Computed values

DD-PBE0 on HSE06 geometries run on monoclinic ZrO2 in P21/c, F on O's site next to N on O's site, charge -1, spin 1/2, on the O site with 4 Zr at a mean 2.21 Å and the O site with 3 Zr at a mean 2.09 Å, about C1 symmetry, nucleus: Zr with 7 O at 2.05 to 2.30 Å, 3.3 Å from the atom with the most spin (remark: hardly checked against measurements for such a metal; much of the isotropic part may be the PAW potential's error; the isotropic part is numerically unsure by about 3 MHz; the orbital term is left out, and may be large; the isotropic part lacks core polarization) finished: isotropic ⁹¹Zr hyperfine coupling a = 13.1 MHz